Simulation summary

Compound, System, Method, Defect formation enthalpy with the Fermi energy at midgap [eV]
beta-BLi3N2, "Si atom occupying a B lattice site, at the chemical potential limit most favorable to the defect", r2SCAN with HSE06 band edges, 2.60